monoclinic Al5NPAs3 (Cm) was studied in DFT-LDA, where its mean atomic volume equals 18.7 Å³/atom.
Within HISS, tetragonal Sc3Ir2Tl (P4/mmm) is found to have a theoretical band gap Eg of 0.00 eV.
triclinic Nb2O2IBr3 (P1) was studied in r²SCAN+D3(BJ), where its density equals 5.049 g/cm³, its avg. NN distance rNN equals 2.252 angstrom, its cell length a equals 3.882 angstrom, its b-axis length equals 7.173 angstrom, its unit-cell edge length c equals 7.378 angstrom and its average distance from Br to its 2 nearest neighbors equals 2.626 angstrom.
rhombohedral LiFeSn2O6 (R3) was studied in r²SCAN+rVV10 (remark: not the ground state; doubtful), where its electron band mass equals 4.15 m_0.